DFT results

## K3Mn(AsO4)2 [C2/m, monoclinic]
r2SCAN+U results
E_form: -1.88 eV per atom